Calculated properties

HSE06 on r2SCAN+rVV10 geometries gives a CuInP2S6-type monolayer of AgBiP2Se6 (uniform polarization reversal at fixed lattice) (remark: not checked against measurements; not at this method's own saddle) a switching barrier of 5.43 meV per 10-atom cell.